Task: estimate the r2SCAN result for K2Pu2F7 in Cmmm.
Answer: unsigned on-site spin magnetic moment (Pu, w/ SOC) 4.61 Bohr magnetons and spin contribution to the total magnetic moment with SOC 10.71 μB per formula unit

Task: estimate the r2SCAN result for the palladium plutonium oxide PdPuO4 in P2_1/c.
Answer: unsigned on-site spin magnetic moment (Pd, w/ SOC) 0.43 Bohr magnetons and unsigned on-site spin magnetic moment (Pu, w/ SOC) 2.63 Bohr magnetons

Task: estimate the r2SCAN+rVV10 result for the thallium calcium uranium selenide Tl2CaUSe4 in P2/m.
Answer: unsigned on-site spin magnetic moment (U, w/ SOC) 1.88 Bohr magnetons and spin contribution to the total magnetic moment with SOC 1.91 μB per formula unit

Task: estimate the r2SCAN result for Ni3Ir intermetallic in I4/mmm.
Answer: unsigned on-site spin magnetic moment (Ir, w/ SOC) 0.69 Bohr magnetons and spin contribution to the total magnetic moment with SOC 2.87 μB per formula unit

Q: What does r2SCAN give for the actinium iron cobalt silicide Ac2Fe3CoSi4 in P-4m2?
A: The unsigned on-site spin magnetic moment (Co, w/ SOC) is 1.11 Bohr magnetons.

Task: estimate the r2SCAN result for Mn3NiIr4 intermetallic in Pmmm.
Answer: unsigned on-site spin magnetic moment (Mn, w/ SOC) 3.36 Bohr magnetons, unsigned on-site spin magnetic moment (Ni, w/ SOC) 0.54 Bohr magnetons and spin contribution to the total magnetic moment with SOC 3.70 μB per formula unit

Q: What does r2SCAN+U give for the actinium chromium plutonium oxide AcCrPuO6 in P-31c?
A: The unsigned on-site spin magnetic moment (Cr, w/ SOC) is 2.32 Bohr magnetons, the unsigned on-site spin magnetic moment (Pu, w/ SOC) is 2.18 Bohr magnetons and the spin contribution to the total magnetic moment with SOC is 4.91 μB per formula unit.

Task: estimate the r2SCAN result for Sc4MnPt5 intermetallic in P4/mmm.
Answer: unsigned on-site spin magnetic moment (Mn, w/ SOC) 4.20 Bohr magnetons and spin contribution to the total magnetic moment with SOC 4.82 μB per formula unit